DFT results

| Crystal | Case | Method | Remark | Result |
|---|---|---|---|---|
| amorphous InGaZnO4 | O atom (bonded to 2 In and 2 Zn at 1.91 to 2.33 Å), defect-free, quenched sample 5 | r2SCAN with semicore states | such values missed their lab check; a learned potential made the glass | ¹⁷O quadrupolar coupling constant C_Q -2.82 MHz |
| amorphous oxide with a metal composition of In:Ga:Zn = 1:1:2 | O atom (bonded to 2 In and 2 Zn; 3.98 Å from the defect) at an O vacancy (charge +2; the missing O was bonded to 1 In and 3 Zn; nearest metals Zn at 2.0 Å, Zn at 2.0 Å, Zn at 2.3 Å, In at 2.4 Å and In at 3.3 Å) | r2SCAN meta-GGA | such values missed their lab check; a learned potential made the glass; includes a lasting rearrangement of the glass | ¹⁷O quadrupolar coupling constant C_Q 1.52 MHz; η_Q 0.82 |
| amorphous In-Ga-Zn oxide (In:Ga:Zn = 5:1:6) | O atom (of a hydroxyl; neighbours Zn at 1.99 Å (which has 4 O), Zn at 2.08 Å (4 O), In at 2.35 Å (6 O); H at 0.971 Å; 0.97 Å from the defect) at interstitial H (charge -1; as a hydroxyl; nearest metals Zn at 2.4 Å, Zn at 2.5 Å, In at 2.7 Å, Zn at 2.9 Å and Zn at 3.3 Å) | r2SCAN meta-GGA | such values missed their lab check; a learned potential made the glass; it may ionize in a larger cell; metals trap two of the electrons, and in HSE06 such forms are almost never as stable as charge +1 | ¹⁷O quadrupolar coupling constant C_Q -6.22 MHz; η_Q 0.10 |
| amorphous oxide with a metal composition of In:Ga:Zn = 4:2:3 | O atom (of a hydroxyl; neighbours In at 2.14 Å (which has 6 O), In at 2.20 Å (6 O); H at 0.983 Å; 0.98 Å from the defect) at interstitial H (charge -1; as a hydroxyl; nearest metals Zn at 2.5 Å, In at 2.5 Å, In at 2.5 Å, In at 2.7 Å and Zn at 2.9 Å) | LAK on r2SCAN geometries | such values missed their lab check; a learned potential made the glass; it may ionize in a larger cell; metals trap two of the electrons, and in HSE06 such forms are almost never as stable as charge +1; the sign means little, as η is near 1 | ¹⁷O quadrupolar coupling constant C_Q 6.04 MHz; η_Q 0.92 |